Formula; Space group; System; Method; Remark; Result
ordered Sn0.25Ge0.75Se0.25Te0.75; No. 8; -1% biaxial strain in the (001) plane; GGA-PBE; doubtful: the gap is so narrow that the bands may be crossed or inverted; calculated minimum direct band gap 0.432 eV
B2 ZnCu; -; -; GGA-PBE; without LO-TO splitting; top zone-centre optical mode 196 cm-1
orthorhombic nickel germanide; -; -1% uniaxial strain along [001]; DFT-LDA; -; calculated bandgap 0.00 eV
ordered PdNi3Ge0.5Si1.5; No. 6; -; SevenNet-l3i5 (machine-learned potential); -; "arithmetic mean of the Voigt and Reuss shear moduli 36.35 GPa; E_VRH 101.0 GPa; ν_VRH 0.389; aggregate compressional wave velocity VP 4.950 km s⁻¹; transverse elastic wave velocity in the polycrystal 2.111 km s⁻¹; Debye temperature from elastic constants 308.2 K"